We ran DFT-PBEsol on BaSrAl$_4$S$_4$Se$_4$ (C222, no. 21) (at 2 GPa) (remark: without LO-TO splitting) and found that its highest-frequency Γ mode without LO–TO splitting is 484 cm⁻¹.

When Ba$_2$SrSO$_6$ (Fm$\bar{3}$m, no. 225) is calculated with DFT (LDA), the frequency of the lowest Γ-point optical mode (negative values denote imaginary frequencies) is 119.8 cm⁻¹.

When HgAlSF (P3m1) is calculated with vdW-DF3-opt2 (remark: without LO-TO splitting), the highest-frequency Γ mode without LO–TO splitting is 836 cm⁻¹.

We ran HSEsol on LaAg$_2$Al$_2$ (I4/mmm, no. 139) (at 3 GPa) (remark: without LO-TO splitting) and found that its highest-frequency Γ mode without LO–TO splitting is 367 cm⁻¹.

We ran rVV10 on Bi$_4$Se$_2$S (R$\bar{3}$m, no. 166) (at 1.5 GPa) and found that its electronic density of states near the Fermi level (within about 0.2 eV) is 0.121 states/eV per atom.

When In$_3$B$_2$As$_5$ (R3m, no. 160) is calculated with DFT-PBEsol, the compression modulus is 69 GPa.

When W$_8$NbMo (P$\bar{1}$, no. 2) (-4.5% biaxial strain in (001), no Poisson relaxation) is calculated with DFT-PBEsol, the strain energy per atom is 159.8 meV/atom and the half-trace of the in-plane stress tensor (compression negative) is -40.28 GPa.

We ran DFT-r2SCAN on AgCu$_2$Pt (Ama2, no. 40) and found that its electronic density of states near the Fermi level (within about 0.2 eV) is 0.321 states/eV per atom.

We ran r2SCAN+SOC on Zn5S2SeTe2 (R3m) (remark: doubtful: it includes the strain energy of another functional's geometry) and found that its formation enthalpy is -0.72 eV per atom.

We ran DFT-HSE06 on WMo5C6 (P-6m2) and found that its electronic density of states near the Fermi level (within about 0.4 eV) is 0.153 states/eV per atom.

When Hf$_3$ZrAl$_2$ (P$\bar{3}$m1, no. 164) is calculated with DFT-r2SCAN, the crystal density is 9.451 g/cm3, the mean nearest-neighbor separation is 2.845 Å, the lattice parameter a is 4.837 Å, the unit-cell edge length c is 5.903 Å and the average of the 14 shortest interatomic distances from the Zr site is 3.132 Å.

When NiZrF$_6$ (R$\bar{3}$, no. 148) is calculated with EV93, the calculated VBM–CBM gap is 2.19 eV.